Calculated properties

According to PBEsol, aluminum gallium phosphide (Al$_{3}$GaP$_{4}$) (P-43m) (+1.6% (111) biaxial strain) (remark: doubtful) has an electron effective mass of 0.46 m_e.

According to PW91, zinc-blende HfN (-2.4% (001) biaxial strain) has a near-Fermi-level density of states (DOS, window half-width ≈ 0.2 eV) of 0.323 states/eV per atom, a ⟨v$_{F}$⟩ of 7.374 10⁵ m/s, a strain-induced change in total energy of 16.60 meV per atom and a mean in-plane stress (negative in compression) of -7.577 GPa.

At the MACE-MPA-0 (machine-learned potential) level, HfNb3S8 (Cmmm) (remark: without LO-TO splitting) shows a highest phonon wavenumber at q = 0 (without LO–TO splitting) of 368 cm⁻¹.

At the PET-OMat-S (machine-learned potential) level, ScYN2 (C2/m) shows a wavenumber of the lowest-lying optical phonon at the Brillouin zone centre (negative if imaginary) of 107.4 cm⁻¹.

According to rVV10, Hf$_{3}$TaSe$_{7}$Te (P3m1) has a near-Fermi-level density of states (DOS, window half-width ≈ 0.4 eV) of 0.289 states/eV per atom.

At the PBEsol level, the Mn-Co-Ni compound MnCoNi$_{6}$ (P4/mmm) ([001] axis strained uniaxially by -1%) shows a near-Fermi-level density of states (DOS, window half-width ≈ 0.2 eV) of 1.188 states/eV per atom, a DOS spin polarization near E$_{F}$ of -60.50 %, a highest spin magnetic moment among all atomic sites of 3.225 Bohr magnetons, a strain-induced change in total energy of 0.548 meV per atom and a stress along the uniaxial loading direction (positive for tension) of -1.755 GPa.

According to PBEsol, the Hf-Ir-Co compound Hf$_{4}$Ir$_{7}$Co (C2/m) has a ΔH$_{f}$ of -0.64 eV atom⁻¹.

At the SCAN level, potassium lithium niobium oxide (KLiNb$_{2}$O$_{6}$) (R3m) (-0.8% (0001) biaxial strain) shows a strain-induced change in total energy of 1.135 meV per atom and a mean in-plane stress (negative in compression) of -1.039 GPa.

According to PBE, Cd$_{7}$S$_{6}$Se (R3m) has a cell volume per atom of 26.6 Å3/atom.

At the PBE level, the Hf-Mn-Bi compound Hf$_{5}$MnBi$_{2}$ (I4/mcm) shows a ΔH$_{f}$ of -0.17 eV atom⁻¹.

At the PBEsol level, NdOBr (Cmme) ([100] axis strained uniaxially by +0.75%) (remark: doubtful: the gap is so narrow that the bands may be inverted) shows an electron effective mass of 4.93 m_e.

At the r²SCAN level, lead tin titanium oxide (Pb$_{2}$SnTiO$_{6}$) (P4/mmm) (under an applied pressure of 3 GPa) shows a calculated smallest valence-to-conduction band gap at the same k-point of 2.188 eV.